Calculated properties

bcc Sr, substitutional Cs, doped with 6.25% cesium by PBE (remark: doubtful: the average over energy may be far from the value at the Fermi level itself, and can even change the other way) -> density of states within about 0.4 eV of the Fermi level 1.017 states/eV per atom
AlInP2 (P-4m2) by MS2 (remark: doubtful: it includes the strain energy of another functional's geometry) -> energy of mixing from InP and AlP in the F-43m structure 14.44 meV/atom
PbSnSSe (R3m), (11-20) surface, 4.3 Å film by HSE03 -> ionization energy 5.03 eV
PdSe2 (Pa-3), (100) surface, 9.3 Å film by r²SCAN (remark: doubtful: it includes the strain energy of another functional's geometry) -> surface energy 0.29 J/m²
Co1 O1 Pt1 Se1(11-20) (No. 160), 7.7 Å slab by PBE (remark: doubtful: it includes the strain energy of another functional's geometry) -> surface energy 0.45 J/m²
GeSiO4 (P21), (001) surface, 21.1 Å film by PBEsol -> electron affinity 5.25 eV
Al1 B1 N2, ultrathin sheet by HSE06 -> theoretical band gap 4.49 eV
Nb1 S2 (No. 164), ultrathin sheet, thickness 1 layer by MACE-MPA-0 (machine-learned potential) (remark: doubtful: it includes the strain energy of another functional's geometry) -> formation energy -0.98 eV per atom
S1 Sb2 Se1 Te1 (No. 6) by r²SCAN+D3(BJ) (remark: doubtful: the gap is so narrow that the bands may be inverted) -> electron effective mass 0.20 electron masses
CdZnS2 (R3m), (11-20) surface, 6.0 Å film by PBEsol -> electron affinity 4.02 eV
Mg2 N4 Si1 Sn1(100) (No. 82), 7.1 Å slab by LDA (remark: doubtful: it includes the strain energy of another functional's geometry) -> surface energy 3.18 J/m²
InTe (P63/mmc), sheet, 2 layers by PBE+D3(BJ) -> electron affinity 4.09 eV